formula	system	method	remark	result
adsorbate-free Si<sub>0.5</sub>Ge<sub>0.5</sub>(100) with p(2×2) dimer buckling	one impact of a neutral 35 eV Ar atom, incident along the normal, on a line that passes 0.80 Å from Ge at the top and 1.81 Å from Ge 1.5 Å below the top, slab at 0 K	r2SCAN	not checked against measurements; not converged with the k-mesh; one trajectory, not a mean	net impact-induced energy change after slab relaxation, counting departed species at rest and taking the unimpacted slab plus free projectile as zero 3.68 eV
chlorinated monoclinic HfO2(-111), with 2.3 terminal Cl and 6.9 bridging Cl per nm²	one impact of a neutral 50 eV Ar atom, incident along the normal, aimed at a point 0.1 Å from the middle of the widest gap between the top atoms, on a line that passes 0.14 Å from O 0.6 Å below the top and 1.89 Å from Hf 0.1 Å below the top, slab at 0 K	RPBE on r2SCAN geometries	not checked against measurements; the slab is thin for this impact; one trajectory, not a mean	net energy change after the Ar impact: relaxed slab with the Ar plus whatever left it at rest, minus pristine slab plus free Ar 6.25 eV
bare (100) face of Si with tilted dimers in p(2×2) periodicity	one impact of a neutral 35 eV Ar atom, incident along the normal, aimed at a point 0.1 Å from the highest Si atom, on a line that passes 0.10 Å from Si at the top and 1.82 Å from Si 1.4 Å below the top, slab at 0 K	RPBE on r2SCAN geometries	not checked against measurements; the slab is thin for this impact; not converged with the k-mesh; one trajectory, not a mean	net impact-induced energy change after slab relaxation, counting departed species at rest and taking the unimpacted slab plus free projectile as zero 5.47 eV
one-layer-thick 2D MoS<sub>2</sub>	one impact of a neutral 5 eV F atom, incident along the normal, aimed at a point 0.1 Å from the highest Mo atom, on a line that passes 1.77 Å from S at the top and 1.80 Å from S at the top, slab at 0 K	r2SCAN	not checked against measurements; one trajectory, not a mean	net energy change after the F impact: relaxed slab with the F plus whatever left it at rest, minus pristine slab plus free F -1.29 eV
Mo(110) surface with θ_O = 0.5 ML in threefold hollow sites and (2×1) order	one impact of a neutral 50 eV Ar atom, incident at 30° from the normal, on a line that passes 0.18 Å from Mo at the top and 1.82 Å from O 1.1 Å above the top, slab at 0 K	r2SCAN+rVV10 on r2SCAN geometries	not checked against measurements; one trajectory, not a mean	net impact-induced energy change after slab relaxation, counting departed species at rest and taking the unimpacted slab plus free projectile as zero 0.43 eV
bare (100) face of Ge with tilted dimers in p(2×2) periodicity	one impact of a neutral 25 eV Ar atom, incident along the normal, on a line that passes 1.00 Å from Ge 1.6 Å below the top and 1.57 Å from Ge 3.0 Å below the top, slab at 0 K	r2SCAN+rVV10 on r2SCAN geometries	not checked against measurements; not converged with the k-mesh; one trajectory, not a mean	net impact-induced energy change after slab relaxation, counting departed species at rest and taking the unimpacted slab plus free projectile as zero 4.62 eV
restructured model of amorphous Si<sub>3</sub>N<sub>4</sub> containing NH<sub>2</sub> and NH	one impact of a neutral 5 eV H atom, incident along the normal, aimed at a point 0.1 Å from the highest Si atom, on a line that passes 0.60 Å from H 0.7 Å above the top and 0.66 Å from N at the top, slab at 0 K	RPBE on r2SCAN geometries	not checked against measurements; a longer run might end differently; one trajectory, not a mean; a learned potential made the glass; too near zero to tell its sign	net energy change after the H impact: relaxed slab with the H plus whatever left it at rest, minus pristine slab plus free H -0.02 eV